Calculated properties

scalar-relativistic PBE0 predicts that an isolated pair of neutral Ga and I atoms (lowest electronic state found, spin-unrestricted) (remark: unlike r2SCAN's) has a net number of unpaired electrons at 0.6 Å of 2.